DFT results

[DFT (PBEsol)] Mo₂Ta₂CN (#164): DOS within ~0.4 eV of E_F = 0.543 states/eV per atom
[hybrid DFT (HSE06)] RhIr₆V (#123), W_{V} defect, substituted fraction x = 1/4: ΔE_sub = 0.67 eV
[rVV10] ZrS₃ (#11), Ag_{Zr} defect, 12.5% Ag doping: net magnetic moment of the simulation cell (spin only) = 0.954 μB, largest local magnetic moment (spin contribution) = 0.150 μB
[DFT (PBEsol)] MoCo5 (R-3c), neutral Mo vacancy, 36-atom cell: DOS within ~0.4 eV of E_F = 1.291 states/eV per atom, spin polarization near the Fermi level = -29.86 %, net magnetic moment of the simulation cell (spin only) = 33.08 μB, largest local magnetic moment (spin contribution) = 1.468 μB
[DFT (r2SCAN)] A15 V3Sb (Pm-3n), In substituting for Sb, 1 in 8: DOS within ~0.4 eV of E_F = 0.884 states/eV per atom
[r2SCAN+rVV10] ZnCoLa (#189): DOS within ~0.2 eV of E_F = 0.660 states/eV per atom
[DFT (LDA)] CuY₂As₂, slab cut parallel to the (112̄0) plane, thickness: approx. 8 Å, indexing: ordered cell: DOS within ~0.2 eV of E_F = 0.573 states/eV per atom
[DFT (r2SCAN)] (112̄0) Rh₂Ru surface (#164), 4.0 Å thin film: average nearest-neighbor distance ⟨d_NN⟩ = 2.501 Å, film thickness (nucleus to nucleus) = 2.485 Å, separation of the closest pair of atoms = 2.393 Å
[DFT (PBEsol)] TiNi2Sn (Fm-3m), (110) surface, 8.5 Å film: work function Φ = 4.44 eV
[HSE12] (101̄0) GaHf₂N surface (#194), 8.3 Å thin film: DOS within ~0.2 eV of E_F = 0.316 states/eV per atom
[TM] V₃Ta₄ (#191), neutral v_{Ta} defect (14-fold site), 28-atom simulation cell, V-rich chemical potentials (remark: doubtful: it includes the strain energy of another functional's geometry): formation enthalpy = 3.55 eV
[hybrid DFT (HSE06)] K2YSbSe4 (P2/m), N substituting for Se (next to 1 Sb and 2 Y), 1 in 16: calculated gap between the highest occupied and lowest unoccupied levels = 0.000 eV
[HSE06+D3(BJ)] BiSbAs₂ (#160), Sn_{Sb} defect, substituted fraction x = 1/7: ΔE_sub = -0.38 eV
[r2SCAN+SOC] YB₄ (#127), Sc_{Y} defect, substituted fraction x = 1/8: ΔE_sub = 0.73 eV
[PET-OMAD-S (machine-learned potential)] AlRh₂Mg₂ (#127), neutral Rh_{Al} defect, vs. pure elements, 40 atoms/cell: formation enthalpy = 2.27 eV
[DFT (PBEsol)] IrMo, slab cut parallel to the (110) plane, thickness ≈ 10 Å, indexed as {100} in the underlying cubic cell, Cu substituted for the outermost Ir: work function Φ = 4.25 eV
[AM05] Sr₆SeTe₅ (#12), Bi_{Te} defect (site 1 of 3), substituted fraction x = 1/15: net magnetic moment of the simulation cell (spin only) = 1.001 μB, largest local magnetic moment (spin contribution) = 0.304 μB
[DFT (PBEsol)] (110) Mo₃Ta₂Ti surface (#123), 4.5 Å thin film: γ_surf = 2.80 J/m^2
[HSE06+D3] VNICl₃ (#2), nanosheet, thickness of 2 layers: VBM depth below vacuum = 7.29 eV
[DFT (PBEsol)] BiGa (#10) (remark: doubtful): DOS within ~0.4 eV of E_F = 0.451 states/eV per atom
[rev-vdW-DF2] TiZrHf₂Se₈ (#3), nanosheet, thickness of 2 layers: VBM depth below vacuum = 5.54 eV
[hybrid DFT (HSE06)] Gd2O2Te (I4/mmm), (101) surface, 11.2 Å film: calculated energy band gap = 1.80 eV
[MACE-MPA-0 (machine-learned potential)] D022 Al₃Nb: average volume per atom = 15.5 Å³ per atom
[DFT (r2SCAN)] Al₈CuMoTa (#8): lattice parameter a = 9.300 Å, lattice parameter b = 3.697 Å, cell length c = 10.11 Å